| crystal | case | method | remark | standard free energy change ΔG° at 25 °C [kJ mol⁻¹] |
|---|---|---|---|---|
| aqueous conversion of [Ta(C9H6NO)(OH)4] (distorted octahedral, singlet, ligand bound by 1 phenolic O and 1 ring N) to [TaO(C9H6NO)(OH)2] (square pyramidal, singlet, ligand bound by 1 phenolic O and 1 ring N) | balanced by liquid water; ligand, in any protonation state: 8-hydroxyquinolinate | LC-ωPBE-D3(BJ)/SMD//B3LYP-D4 with no outer waters | not checked against measurements | 20.9 |